Calculated properties

Calculations on cubic zirconium nitride (100) grown on orthorhombic dicesium trisulfide (110) with r2SCAN+rVV10 yield a shortest interfacial contact distance of 2.70 angstrom and an interface dipole potential of 0.38 eV.
With r2SCAN+rVV10, we obtain for orthorhombic scandium digermanide (010) grown on orthorhombic BaCu2S2(001) a shortest interfacial contact distance of 2.36 angstrom and an interface dipole potential of -1.37 eV.